Compound & Case & Method & Remark & Transition-state interatomic distance of the W–F bond broken in the reaction [Å] & Lower bound on the imaginary mode frequency at the first-order saddle point [cm-1] \\
\hline
bare Re(0001) & reaction WF6 → WF5* + F* (dissociative adsorption), 1.05 nm² cell & r²SCAN+rVV10 & the saddle covers only a later part of the step & 2.49 & 91 \\